Compound  Symmetry  System  Theory  Remark  Result
WNbZrSnS8  P-1  -  SG4  -  DOS within ~0.4 eV of EF 0.359 states/eV per atom
Al4LaY  F-43m  -  PET-OMAD-S (machine-learned potential)  -  E_form -0.47 eV per atom
Rb2YSbTe4  P2/m  -  GGA-PBEsol  -  V/N 36.2 A^3/atom
RuPb4P4  P1  -  MACE-MPA-0 (machine-learned potential)  -  B0 48 GPa
V6IrNi  Pm-3  -  r²SCAN  -  electron-phonon coupling constant λ 0.524; electronic mean free path at room temperature 2.694 nm
PtRhCu2  Cmmm  on the lattice of PtAgCu2  r²SCAN  -  DOS within ~0.2 eV of EF 1.117 states/eV per atom; average Fermi velocity 3.020 10⁵ m/s; DOS spin polarization near EF -53.11 %; largest atomic spin magnetic moment 0.812 Bohr magnetons; Drude plasma energy ħω_p averaged over directions 5.894 eV; direction-averaged resistivity scaling figure of merit (ρ0λ) 7.030 10⁻¹⁶ Ω m²
BaPt2Au4  I4/mmm  -  SCAN  -  E_form -0.37 eV per atom
TlGaSSe  P6_3mc  -  PET-MAD-S 1.6+D3(BJ) (machine-learned potential)  -  V/N 25.9 A^3/atom
Li5NBr2  Immm  at 8 GPa  HSE  -  calculated minimum direct band gap 3.519 eV
Na2TlPSe4  I-42m  -  AM05  -  min. optical phonon freq. at Γ (imag. as negative) -38.43 cm⁻¹
AlBN2  Pmn2_1  -  LAK  -  V/N 8.1 A^3/atom
CsAgPo  P4/nmm  -  r2SCAN+D3(BJ)-ATM  -  V/N 37.6 A^3/atom
Mg4SeTe3  Pmn21  -  TPSSh  -  V/N 32.0 A^3/atom
In2Ga2PSb3  Cm  at 6 GPa  B1WC  -  calculated bandgap 1.18 eV
In3AlAs2Sb2  P3m1  -  optB88-vdW  doubtful: it includes the strain energy of another functional's geometry  E_form -0.16 eV per atom
PtCu2Al  P2/m  -  DFT-LDA  -  DOS within ~0.2 eV of EF 0.322 states/eV per atom; average Fermi velocity 6.735 10⁵ m/s
LaAlSe2  P2_1  on the lattice of LaGaSe2  PET-MAD-S 1.6 (machine-learned potential)  -  min. optical phonon freq. at Γ (imag. as negative) 66.19 cm⁻¹
Sc4SnO2Se  P-6m2  -  r²SCAN  -  bulk resistivity at room temperature 45.3 μΩ cm
CsRbAuBr  F-43m  -  OFR2  -  direction-averaged hole mass mh (harmonic mean) 1.303 m_0
MgHg4Se3Te2  R3m  -  r²SCAN  -  min. optical phonon freq. at Γ (imag. as negative) 15.27 cm⁻¹
Ru3Zn  Pmmm  -  r²SCAN  doubtful: two programs disagree under PBEsol  mass density 11.35 g/cm³
Ba2Sr2Zn  P4/mmm  -  GGA-PBEsol  -  DOS within ~0.2 eV of EF 1.263 states/eV per atom; GH 7.90 GPa; VRH Young's modulus 20.06 GPa; elastic modulus C11 28.06 GPa; elastic modulus C12 8.69 GPa; elastic modulus C13 6.86 GPa
Ca2Rh3Zn  R-3m  -  GGA-PBEsol  -  DOS within ~0.4 eV of EF 0.861 states/eV per atom; highest Γ-point phonon frequency of the simulation cell 266.5 cm⁻¹
Ni6InSb  P-6m2  on the lattice of Pd6InSb  GGA-PBEsol  -  DOS within ~0.2 eV of EF 1.204 states/eV per atom